Simulation summary

Calculations on a gain peak (mostly the symmetric C-H stretch of CH3 bonded to C) in the infrared difference spectrum (after less before, reacting groups only, field normal to the surface, 20 cm-1 line width) of the step O-H* + Hf(NEt2)4 → O-Hf(NEt2)3* + HNEt2 on hydroxylated (101) face of α-cristobalite SiO₂ with 4.9 OH nm⁻² present as single silanols (slab model with a cell area of 1.6 nm²) with r2SCAN+rVV10 (remark: such values missed their lab check in r2SCAN+rVV10; the product may have lower forms) yield a harmonic vibrational wavenumber ν̃ of 3015 cm^-1.